Relaxed structures from a DFT study of Hf(NEtMe)4 adsorbed on fluorinated bixbyite In2O3(111), with 3.4 bridging F per nm²

They can include metastable forms and reference structures, such as a clean host or a free molecule. Learned potentials proposed many of the starting structures, and made any amorphous part.

A slab (C12F12H32HfIn48N4O66), relaxed in r2SCAN+rVV10 with the first 43 atoms held:
175
Lattice="14.3236 0 0 -7.1618 12.4046 0 0 0 33" pbc="T T F"
F 4.151 0.143 5.001
F 12.12 3.526 5
F 5.206 8.733 5
F -0.077 6.39 5.285
F 1.662 9.144 5.285
F -1.592 9.274 5.285
O 3.451 6.006 5.653
O -3.689 6.41 5.653
O 0.231 12.391 5.653
O 8.844 3.03 5.839
O 5.36 3.228 5.839
O 7.274 6.145 5.839
O 10.521 0.148 5.889
O 2.026 3.216 5.889
O 8.93 9.039 5.889
In -1.907 5.341 6.19
In 3.485 8.084 6.189
In -1.586 11.382 6.19
In 3.672 1.929 6.34
In 7.034 1.99 6.258
In 10.812 2.217 6.339
In 9.079 5.097 6.258
In 5.365 5.315 6.258
In 6.994 8.256 6.339
In -0.003 8.269 6.433
In 1.715 5.209 6.535
In -3.512 8.311 6.535
In 1.789 11.287 6.535
In 0.351 2.24 6.654
In -5.401 10.977 6.654
In 5.042 11.591 6.654
O 1.878 0.639 6.799
O 12.827 1.309 6.797
O 6.772 10.455 6.797
O -0.246 4.362 7.107
O 3.502 10.012 7.106
O -3.265 10.432 7.107
O 5.278 0.785 7.202
O 11.001 4.179 7.202
O 5.2 7.438 7.201
O -1.668 7.31 7.318
O 1.661 7.307 7.317
O -0.001 10.191 7.318
O 7.294 2.253 8.333
O 5.418 4.936 8.332
O 8.709 5.203 8.319
O 10.548 1.851 8.536
O 7.453 8.213 8.527
O 3.473 2.347 8.57
O 1.934 4.869 8.737
O -3.903 8.275 8.703
O 1.963 11.664 8.698
O 0.299 2.028 8.845
O -5.566 11.134 8.834
O 5.264 11.644 8.82
In 12.539 1.35 9.131
In 6.877 10.176 9.135
In 2.05 0.866 9.167
In 5.399 1.304 9.207
In 10.5 4.04 9.207
In 5.583 7.059 9.19
In 7.148 4.144 9.347
In -3.579 10.307 9.292
In 3.575 10.342 9.291
In 0.018 4.146 9.382
In 8.905 6.976 9.45
In 8.745 1.214 9.461
In 3.797 4.215 9.549
In 1.751 6.92 9.484
In -2.043 7.365 9.485
In 0.269 10.503 9.46
O 1.905 9.04 9.734
O -1.599 9.519 9.776
O -1.906 3.382 9.93
O -0.31 6.217 9.863
O 5.182 9.032 9.926
O -3.269 12.346 9.893
O 6.852 0.067 10.124
O 10.814 5.927 10.096
O 3.79 6.411 10.096
O 5.565 3.083 10.377
O 8.876 3.333 10.378
O 7 6.032 10.378
O 12.608 0.916 11.251
O 1.649 0.956 11.337
O 7.173 10.462 11.275
O 9.101 0.849 11.465
O 9.023 7.476 11.459
O -3.886 10.182 11.499
O 3.623 10.675 11.479
O 3.286 4.148 11.648
O 0.302 3.929 11.666
O 1.555 7.007 11.699
O -1.899 7.611 11.817
O 0.393 10.236 11.755
In 2.119 9.104 11.915
In -1.741 9.659 11.952
In -3.638 12.272 12.036
In -1.702 3.022 12.079
In 5.378 9.428 12.086
In 7.129 12.379 12.122
In -0.313 6.073 12.18
In 3.623 6.177 12.237
In 7.313 0.008 12.309
In 10.637 6.321 12.281
In 10.822 0.174 12.419
In 5.286 3.195 12.449
In 8.741 9.292 12.447
In 8.974 2.953 12.455
In 7.316 6.298 12.453
In 1.931 2.828 12.6
O -2.101 4.993 12.658
O 3.811 1.743 12.8
O 3.811 8.209 12.787
O -1.76 11.562 12.777
O 7.069 2.12 12.897
O 8.964 5.044 12.894
O 5.512 5.267 12.896
O 10.888 2.224 13.025
O 6.92 8.312 13.017
F -0.175 1.787 13.302
F -5.586 11.377 13.332
F 5.489 11.464 13.312
F 1.944 11.878 13.635
F -4.186 8.136 13.664
H 0.04 8.599 13.659
F 2.355 5.586 13.929
H 1.571 7.866 14.154
C 0.523 7.987 14.444
N -0.105 6.644 14.458
H -1.992 7.638 14.518
H -1.932 3.893 14.743
H 4.068 2.355 14.782
H 3.969 4.125 14.796
H -2.05 5.902 14.831
N 2.11 3.136 14.929
C -1.472 6.803 15.003
H 2.117 1.012 15.116
C 3.572 3.211 15.249
H 0.535 1.782 15.337
H 3.029 7.314 15.355
C 1.596 1.886 15.529
Hf 1.141 5.101 15.511
H 1.087 9.676 15.637
C 0.446 8.797 15.734
H 12.621 2.48 15.786
C -1.729 3.579 15.767
H 4.866 5.762 15.844
H -0.567 9.145 15.933
H -1.456 7 16.079
N -0.483 4.142 16.238
H 5.336 7.422 16.173
H 11.737 3.899 16.371
C 3.228 7.075 16.4
C 4.678 6.613 16.499
H 1.752 1.872 16.61
H 0.787 8.208 16.588
C 3.934 3.19 16.732
H 4.998 3.416 16.829
N 2.217 6.12 16.904
H 3.108 8.017 16.953
H 3.769 2.21 17.179
H 3.389 3.942 17.306
H 4.959 6.338 17.517
H -0.23 2.595 17.64
C -0.134 3.689 17.577
H 0.942 3.88 17.755
C 2.21 6.142 18.357
H -2 4.094 18.597
H -0.852 5.432 18.645
C -0.943 4.345 18.691
H 2.033 7.161 18.727
H 1.429 5.506 18.768
H 3.166 5.807 18.78
H -0.605 4.006 19.673

A slab (C12F12H32HfIn48N4O66), relaxed in r2SCAN+rVV10 with the first 43 atoms held:
175
Lattice="14.3236 0 0 -7.1618 12.4046 0 0 0 33" pbc="T T F"
F 4.151 0.143 5.001
F 12.12 3.526 5
F 5.206 8.733 5
F -0.077 6.39 5.285
F 1.662 9.144 5.285
F -1.592 9.274 5.285
O 3.451 6.006 5.653
O -3.689 6.41 5.653
O 0.231 12.391 5.653
O 8.844 3.03 5.839
O 5.36 3.228 5.839
O 7.274 6.145 5.839
O 10.521 0.148 5.889
O 2.026 3.216 5.889
O 8.93 9.039 5.889
In -1.907 5.341 6.19
In 3.485 8.084 6.189
In -1.586 11.382 6.19
In 3.672 1.929 6.34
In 7.034 1.99 6.258
In 10.812 2.217 6.339
In 9.079 5.097 6.258
In 5.365 5.315 6.258
In 6.994 8.256 6.339
In -0.003 8.269 6.433
In 1.715 5.209 6.535
In -3.512 8.311 6.535
In 1.789 11.287 6.535
In 0.351 2.24 6.654
In -5.401 10.977 6.654
In 5.042 11.591 6.654
O 1.878 0.639 6.799
O 12.827 1.309 6.797
O 6.772 10.455 6.797
O -0.246 4.362 7.107
O 3.502 10.012 7.106
O -3.265 10.432 7.107
O 5.278 0.785 7.202
O 11.001 4.179 7.202
O 5.2 7.438 7.201
O -1.668 7.31 7.318
O 1.661 7.307 7.317
O -0.001 10.191 7.318
O 7.307 2.263 8.316
O 5.458 4.961 8.332
O 8.724 5.246 8.331
O 10.546 1.842 8.522
O 3.487 2.338 8.538
O 7.452 8.222 8.569
O 1.953 4.869 8.698
O -3.914 8.294 8.739
O 1.952 11.643 8.7
O 0.289 2.021 8.82
O -5.554 11.126 8.848
O 5.259 11.656 8.833
In 2.06 0.864 9.136
In 12.534 1.36 9.131
In 5.405 1.29 9.206
In 10.482 4.041 9.19
In 5.582 7.076 9.207
In 6.883 10.194 9.164
In 0.004 4.135 9.293
In 7.173 4.144 9.345
In 3.549 10.35 9.292
In 8.746 1.206 9.436
In -3.577 10.31 9.392
In 3.835 4.22 9.46
In 1.792 6.915 9.458
In 8.908 7.009 9.548
In -2.05 7.423 9.49
In 0.236 10.491 9.485
O -0.289 6.234 9.743
O 1.88 9.023 9.771
O -1.932 3.4 9.922
O 5.158 9.062 9.893
O -1.619 9.554 9.872
O -3.278 12.357 9.94
O 6.881 0.075 10.093
O 10.813 5.916 10.1
O 3.783 6.434 10.126
O 5.606 3.051 10.373
O 8.881 3.331 10.372
O 7.04 6.044 10.374
O 1.656 1.025 11.252
O 12.636 0.962 11.269
O 7.159 10.498 11.333
O 9.129 0.855 11.434
O 0.271 3.927 11.481
O 3.343 4.091 11.462
O 3.59 10.679 11.509
O 9.102 7.488 11.641
O -1.886 7.546 11.718
O -3.896 10.171 11.687
O 1.492 6.949 11.776
O 0.395 10.252 11.808
In -0.347 6.012 11.927
In 2.074 9.065 11.943
In 5.279 9.418 12.035
In -0.006 0.043 12.117
In -1.686 3.031 12.081
In -3.676 12.355 12.092
In 10.684 6.175 12.245
In -1.708 9.624 12.198
In 7.322 0.045 12.274
In 3.507 6.059 12.313
In 10.837 0.199 12.436
In 1.902 2.935 12.418
In 8.957 2.919 12.445
In 7.277 6.227 12.446
In 5.229 3.157 12.45
In 8.631 9.321 12.588
O -1.763 11.707 12.69
O -1.971 4.991 12.78
O 3.735 8.137 12.77
O 6.759 8.228 12.794
O 7.045 2.126 12.884
O 8.954 4.995 12.894
O 5.458 5.22 12.898
O 3.651 1.855 13.025
O 10.898 2.261 13.006
F 0.022 1.915 13.311
F 5.48 11.559 13.327
F -5.527 11.661 13.288
F 2.163 4.768 13.636
F 1.95 12.098 13.681
F -3.625 7.49 13.995
H 0.144 7.629 14.014
H 1.359 9.812 14.145
H -1.495 6.957 14.213
N -1.396 9.064 14.45
C -0.804 7.714 14.57
H -2.8 11.84 14.662
H 7.095 7.764 14.818
H -0.755 11.027 14.833
H 8.663 6.95 14.857
N 8.764 9.059 14.924
H 6.938 10.14 15.137
C 0.97 9.781 15.165
C -0.53 10.026 15.202
C 8.083 7.773 15.286
H -5.912 11.113 15.311
H 2.997 0.151 15.524
Hf -3.396 8.917 15.485
C 7.966 10.15 15.526
H -0.569 7.473 15.613
H 1.263 8.841 15.631
H 5.104 1.454 15.712
H 1.472 10.598 15.682
C -3.199 12.041 15.662
H -1.826 5.321 15.757
H 10.187 6.055 16.14
H -0.827 10.017 16.26
N -3.406 10.765 16.335
C 4.924 0.594 16.36
H 5.883 0.114 16.566
H 7.906 10.039 16.611
C -2.267 5.219 16.749
H 11.679 4.199 16.835
C 7.888 7.535 16.784
C -3.414 6.206 16.946
H 7.632 6.485 16.94
N -3.025 7.618 16.975
H 7.07 8.132 17.185
H 4.518 0.964 17.303
H 8.789 7.747 17.364
H -1.483 5.346 17.497
C -3.962 10.929 17.669
H -4.825 11.61 17.658
H 10.381 5.97 17.882
H -4.307 9.971 18.072
C -2.307 7.983 18.184
H -2.05 9.044 18.175
H -1.37 7.422 18.29
H -3.23 11.334 18.38
H -2.913 7.79 19.082

A slab (C12F12H32HfIn48N4O66), relaxed in r2SCAN+rVV10 with the first 43 atoms held:
175
Lattice="14.3236 0 0 -7.1618 12.4046 0 0 0 33" pbc="T T F"
F 4.151 0.143 5.001
F 12.12 3.526 5
F 5.206 8.733 5
F -0.077 6.39 5.285
F 1.662 9.144 5.285
F -1.592 9.274 5.285
O 3.451 6.006 5.653
O -3.689 6.41 5.653
O 0.231 12.391 5.653
O 8.844 3.03 5.839
O 5.36 3.228 5.839
O 7.274 6.145 5.839
O 10.521 0.148 5.889
O 2.026 3.216 5.889
O 8.93 9.039 5.889
In -1.907 5.341 6.19
In 3.485 8.084 6.189
In -1.586 11.382 6.19
In 3.672 1.929 6.34
In 7.034 1.99 6.258
In 10.812 2.217 6.339
In 9.079 5.097 6.258
In 5.365 5.315 6.258
In 6.994 8.256 6.339
In -0.003 8.269 6.433
In 1.715 5.209 6.535
In -3.512 8.311 6.535
In 1.789 11.287 6.535
In 0.351 2.24 6.654
In -5.401 10.977 6.654
In 5.042 11.591 6.654
O 1.878 0.639 6.799
O 12.827 1.309 6.797
O 6.772 10.455 6.797
O -0.246 4.362 7.107
O 3.502 10.012 7.106
O -3.265 10.432 7.107
O 5.278 0.785 7.202
O 11.001 4.179 7.202
O 5.2 7.438 7.201
O -1.668 7.31 7.318
O 1.661 7.307 7.317
O -0.001 10.191 7.318
O 7.312 2.265 8.312
O 5.475 4.954 8.328
O 8.747 5.249 8.344
O 10.566 1.833 8.511
O 3.482 2.36 8.52
O 7.464 8.22 8.552
O 1.908 4.893 8.722
O -3.908 8.286 8.721
O 1.961 11.616 8.697
O 0.302 2.042 8.833
O -5.551 11.125 8.83
O 5.259 11.648 8.825
In 2.057 0.868 9.117
In 12.552 1.349 9.119
In 6.88 10.192 9.134
In 5.426 1.304 9.197
In 10.508 4.059 9.203
In 5.576 7.077 9.198
In -3.549 10.32 9.347
In 3.561 10.329 9.298
In 8.763 1.183 9.401
In 7.186 4.147 9.361
In -0.01 4.175 9.363
In 3.828 4.233 9.433
In -2.061 7.37 9.445
In 1.746 6.917 9.508
In 8.911 7.006 9.539
In 0.228 10.444 9.501
O 1.874 9.022 9.786
O -1.92 3.38 9.905
O -0.347 6.272 9.932
O 5.181 9.046 9.915
O -3.268 12.385 9.867
O 6.89 0.035 10.047
O -1.623 9.424 9.964
O 3.775 6.429 10.093
O 10.841 5.952 10.168
O 8.908 3.291 10.326
O 5.627 3.051 10.373
O 7.024 6.069 10.374
O 12.658 0.933 11.265
O 1.653 0.976 11.271
O 7.161 10.49 11.273
O 9.133 0.82 11.411
O 3.347 4.07 11.422
O -3.908 10.277 11.522
O 3.62 10.653 11.489
O 0.271 3.939 11.565
O 9.097 7.469 11.61
O 1.539 6.954 11.78
O 0.372 10.223 11.848
In 3.48 0.011 12.024
In 2.102 9.076 11.966
In -1.692 2.986 12.059
In 5.347 9.414 12.076
In -0.001 0 12.156
In 7.342 0.022 12.235
In -0.32 6.043 12.271
In 3.527 6.061 12.268
In -1.813 9.751 12.267
In 10.85 0.159 12.415
In 1.91 2.935 12.413
In 8.943 2.86 12.394
In 5.234 3.156 12.445
In 10.555 6.104 12.376
In 8.721 9.364 12.409
In 7.22 6.282 12.452
O -1.883 7.636 12.492
O -2.08 4.914 12.645
O -1.78 11.832 12.558
O 8.79 4.911 12.744
O 3.8 8.141 12.757
O 7.039 2.09 12.867
O 5.442 5.232 12.88
O 3.638 1.87 13.03
O 10.881 2.208 12.999
O 6.908 8.326 12.978
F 0.033 1.857 13.33
F 5.497 11.491 13.311
F -5.634 11.418 13.358
F 2.355 4.737 13.644
F 2.027 11.905 13.617
F -3.988 8.693 13.798
H 8.56 7.227 14.237
H 0.313 10.199 14.208
H 0.812 8.208 14.274
H 1.783 6.752 14.548
N -0.318 6.438 14.56
N 10.406 6.331 14.748
Hf -2.23 7.654 14.747
N -1.718 9.798 14.656
H 6.449 0.079 14.76
H -0.831 4.416 14.828
C 0.866 7.272 14.837
H 10.047 4.236 14.908
H -2.606 4.709 14.954
H 0.868 4.776 15.033
C -0.372 10.328 15.048
H -2.728 11.656 14.956
H 7.923 4.933 15.107
C 9.042 6.806 15.121
H -3.752 10.231 15.087
C 10.727 5.001 15.288
C -0.136 5.135 15.266
C -2.764 10.621 15.302
C -0.291 11.787 15.49
H 0.762 12.034 15.624
C 8.092 5.798 15.75
H 9.125 7.67 15.789
H 7.132 6.294 15.909
H 0.967 7.538 15.893
H 0.044 9.739 15.869
H 10.705 4.976 16.38
H -2.636 10.618 16.39
H -0.808 11.96 16.433
H 8.439 5.439 16.719
C -0.303 5.152 16.779
N -2.321 7.743 16.819
H -0.312 8.369 17.04
H -1.301 5.47 17.079
H -0.124 4.145 17.162
H 10.221 6.72 17.209
H 0.421 5.814 17.258
C -1.242 8.326 17.602
H -4.588 9.152 17.573
C -3.39 7.351 17.73
H -1.456 9.345 17.95
C -4.146 8.524 18.351
H -2.966 6.734 18.54
H -1.039 7.712 18.492
H 9.376 8.16 18.996
H -3.494 9.154 18.958

The free adsorbate (C12H32HfN4), relaxed in r2SCAN+rVV10:
49
C12H32HfN4
Hf -0.451 -0.084 -0.077
C -2.278 -2.106 2.935
C -1.702 -2.209 1.526
N -2.05 -1.109 0.642
C -3.461 -1.015 0.343
H -2.01 -1.152 3.393
H -3.366 -2.178 2.921
H -1.901 -2.913 3.566
H -2.015 -3.168 1.078
H -0.602 -2.266 1.592
H -3.629 -0.247 -0.414
H -3.851 -1.965 -0.052
H -4.067 -0.754 1.22
C 2.886 1.996 1.232
C 1.366 2.089 1.117
N 0.66 0.844 1.381
C 0.78 0.415 2.759
H 3.276 1.217 0.573
H 3.2 1.763 2.25
H 3.349 2.946 0.954
H 1.007 2.876 1.803
H 1.108 2.425 0.105
H 1.806 0.139 3.036
H 0.154 -0.461 2.944
H 0.454 1.202 3.458
C 3.132 -1.692 -0.473
C 2.101 -1.014 -1.37
N 0.724 -1.393 -1.097
C 0.399 -2.74 -1.516
H 3.116 -2.775 -0.595
H 2.923 -1.46 0.573
H 4.141 -1.347 -0.709
H 2.193 0.075 -1.249
H 2.338 -1.218 -2.427
H -0.66 -2.941 -1.343
H 0.97 -3.509 -0.977
H 0.595 -2.882 -2.589
C 0.158 2.568 -3.193
C -0.843 1.472 -2.832
N -1.062 1.318 -1.407
C -1.804 2.408 -0.801
H 0.292 2.625 -4.276
H 1.13 2.359 -2.739
H -0.173 3.549 -2.85
H -0.482 0.517 -3.223
H -1.801 1.68 -3.335
H -2.791 2.536 -1.27
H -1.281 3.373 -0.853
H -1.979 2.207 0.265
